Simulation summary

Within HSE06 hybrid DFT, Sr3Ga2O6 [R-3m, rhombohedral] is found to have a calculated Eg (direct) of 4.44 eV and a calculated band gap including spin-orbit coupling of 4.39 eV.

Zr3Rh [I-42m] was studied in r2SCAN meta-GGA, where its calculated density equals 7.57 g/cc, its energy relative to competing phases equals 1 meV/atom, its crystal binding energy relative to isolated atoms equals 6.07 eV atom⁻¹ and its density of states at the Fermi level equals 1.13 per eV per atom. Experiment gives Zr3Rh (amorphous) a density of 7.56 g/cm³ (melt-spun metallic glass, nominal composition).